Computed values

LDA gives Pca2₁ Hf₀.₅Zr₀.₅O₂ with 3.12% Pb on cation sites, compensated by vacancies on 1.56% of O sites (fully relaxed, one Zr₁₆Hf₁₅PbO₆₃ SQS, uniform shift-across (SA) switching path through Pbcm, O passing through the cation planes) (remark: the same calculation in r2SCAN+rVV10 missed its lab check; real films switch at far lower fields) a homogeneous-switching coercive field from the path's steepest slope, forward of 15.5 MV/cm and a homogeneous-switching coercive field from the path's steepest slope, backward of 15.4 MV/cm.
transition-state theory on rev-vdW-DF2//r²SCAN+rVV10 predicts that tricarbonyl(trimethylenemethane)ruthenium adsorbed on a full inhibitor layer of CF3COOH (bound by CF3COOH + NH2* → C2O2F3* + NH3; 3.4 per nm²), less one molecule per cell, on amorphous Si₃N₄ film surface with NH₂ and NH site densities of 4.3 and 4.3 nm⁻², respectively (1.16 nm² surface unit cell) (remark: not checked against measurements; one patch of a glass that a learned potential made; the slab has a lower form; with estimated vibrations) has an Arrhenius activation energy of molecular desorption at 250 °C of 0.49 eV, a log10 of the first-order rate constant for molecular desorption in s⁻¹ at 150 °C of 11.7 and a log10 of the first-order rate constant for molecular desorption in s⁻¹ at 250 °C of 12.8.
GGA-PBEsol gives a 2-atom Ir cluster on the bare α-Al₂O₃(0001) surface (prior to any reaction with the substrate) (remark: the same calculation in r2SCAN+rVV10 missed its lab check; the heaped form may be barely stable, or a saddle; the flat form isn't level) an energy of the heaped or upright form less the flat-lying form of 0.73 eV.
PBE0-D3(BJ)//ωB97X-D3(BJ) gives the gas-phase ion-pair formation e⁻ + Ta(NtBu)(NEt2)2 → Ta(NEt2)2⁺ (rearranged) + NtBu⁻ + e⁻ (remark: not checked against measurements; a ground state's spin is unsure) a thermodynamic energy threshold E_thr at 0 K of 11.05 eV.
RPBE on rescaled rev-vdW-DF2 geometries gives B in place of one W atom 4.4 Å below the W(110) surface (B relaxes off the site) (remark: the same calculation in rev-vdW-DF2 missed its lab check on pure metals) an E_subst for B replacing W, with μ(B) = E(BH₃, gas) − (3/2)E(H₂, gas) and μ(W) = E(solid W) per atom of 1.72 eV.
HSE06 on r²SCAN geometries gives an O atom (neighbours Ga at 1.80 Å (which has 3 O), In at 2.16 Å (5 O), In at 2.18 Å (6 O); 2.92 Å from the defect) at an O vacancy (charge +1; the missing O was bonded to 2 In and 1 Ga; nearest metals Ga at 1.7 Å, In at 1.9 Å, In at 2.4 Å, Zn at 3.2 Å and Zn at 3.3 Å) in a-InGaZnO₄ (cooling rate 3 K/ps) (remark: not checked against measurements; a learned potential made the glass; this form is never the stable one in HSE06) an isotropic hyperfine interaction constant of the ¹⁷O nucleus of -35.9 MHz, a ¹⁷O hyperfine principal value (smallest in magnitude) of -23.3 MHz, an intermediate-magnitude principal component of the oxygen-17 hyperfine interaction of -24.0 MHz and a ¹⁷O hyperfine principal value (largest in magnitude) of -60.4 MHz.
r²SCAN+rVV10 predicts that Zn-Zr co-doped wurtzite GaN with 16.7% Zn and 16.7% Zr on the cation sites ((0001) film, 0% epitaxial strain, one Ga₃₂Zn₈Zr₈N₄₈ SQS supercell, single-domain state) (remark: this method missed its lab check) has an effective thin-film piezoelectric coefficient d33,f (substrate-clamped, along the surface normal) of 6.62 pm/V.
a mean-field microkinetic model on rev-vdW-DF2 (worse than guessing on published processes) gives thermal ALD of MoSi2 on Si-terminated hexagonal MoSi2(10-11) from MoF6, then SiH4, then H2 (doses: 10 Pa for 2 s then 100 Pa for 10 s then 100 Pa for 10 s, with 5 s purges) (remark: this model missed its lab check; some by-products' volatility is assumed; saturation is unsure, as dense layers rebuild the surface; self-limited growth, off the film's composition; the amount may depend on the film's assumed reach) a net growth per cycle (GPC) of Mo at 100 °C of 2.0 atoms/nm² and a net growth per cycle (GPC) of Si at 100 °C of 1.2 atoms/nm².
rev-vdW-DF2 predicts that CH₃OH adsorbed on Si-terminated PtSi(011) (axes b < a < c) (remark: this method missed its lab check) has a chemisorption or physisorption energy (negative if bound) of -0.81 eV and a formation energy (gas-phase references: CH₄, H₂O, H₂) of 0.36 eV.
GGA-PBEsol predicts that a 6-atom Cu cluster on monolayer h-BN (lowest form found, unreacted with the surface) (remark: the same calculation in r2SCAN+rVV10 missed its lab check) has a binding energy per atom relative to isolated adatoms (positive = bound) of 1.82 eV, a ΔE for detaching one adatom to infinite separation on the surface of 2.64 eV, a formation energy per atom relative to the bulk metal of 1.78 eV, an energy released per atom on forming the adsorbed cluster from free gas-phase atoms (positive if exothermic) of 2.29 eV, an energy cost of dividing into two surface-bound clusters with 4 and 2 atoms of 2.20 eV and an energy cost of dividing into two surface-bound clusters with 3 and 3 atoms of 3.29 eV.
r²SCAN+rVV10 gives the reaction La* + 3 F* + NMe3(g) → La vacancy + LaF3(NMe3)(g) at a top La atom (originally bonded to 9 F) on LaF₃(0001) (surface unit cell of 1.33 nm²) (remark: not checked against measurements) an overall reaction energy per atom removed of 5.15 eV.
r²SCAN+rVV10 predicts that the etch step (*O)3Si(OH) + HF(g) + HF(g) → (*O)2SiF(OH) + *OH + HF(g) (HF breaking the Si-O back bond, with a second HF as the proton's relay) on non-crystalline SiO₂ with free OH at an areal density of 1.4 nm⁻² (Si site, reactant r(Si-O) = 1.62, 1.63, 1.65, 1.66 Å, rupture of the 1.66 Å bond, A_cell = 1.45 nm²) (remark: one patch of a glass that a learned potential made; one site of one small amorphous model; the surface is metastable, as it has a lower form) has a bond length d_Si–F in the product for the bond formed in the reaction of 1.60 Å and a bond length d_O–H in the product for the bond formed in the reaction of 0.96 Å.